Simulation summary

Q: What does GFN1-xTB (tight binding) give for a sheet of Pt2SSe3 (+1% biaxial strain in its plane)?
A: The theoretical energy band gap is 1.08 eV.

Q: What does r²SCAN+D3(BJ)+SOC give for trigonal tin zirconium niobium sulfide SnZrNb₂S₈ (P3m1)?
A: The theoretical energy band gap is 0.00 eV.

Q: What does PBEsol give for In3Al2As5 (R3m) (-1% biaxial strain in the (0001) plane)?
A: The theoretical energy band gap is 0.21 eV.

Q: What does PBEsol give for tetragonal Mn₂OS (P-4m2)?
A: The theoretical energy band gap is 0.32 eV.

Task: estimate the r2SCAN result for cubic intermetallic TiAg (Pm-3m) (lattice parameters set to MgAg values).
Answer: theoretical energy band gap 0.00 eV

Task: estimate the r2SCAN result for orthorhombic intermetallic Ti₂IrCo₅ (Amm2).
Answer: theoretical energy band gap 0.00 eV

Q: What does GW (G0W0@PBE) give for monoclinic ordered Ga₀.₂₅Al₀.₇₅P₀.₅As₀.₅ (Pm) (+0.8% uniaxial strain parallel to [001])?
A: The theoretical energy band gap is 1.99 eV.

Task: estimate the GLLB-SC result for AuLi7O4 (R-3m) (at 16 GPa).
Answer: theoretical energy band gap 5.19 eV